When rutile GeO2 in P42/mnm is calculated with HSE12s, the computed band gap is 4.66 eV. When GeO2 (P42/mnm) is measured, the band gap is 4.6 eV (rutile). When double perovskite Ba2LuBiO6 is calculated with r²SCAN, the εs is 30.1. We ran optPBE-vdW on Ti3C in Cmmm and found that its ΔEf is -0.44 eV per atom. We ran r²SCAN on SnReS3Se in P3m1 and found that its computed band gap is 0.00 eV.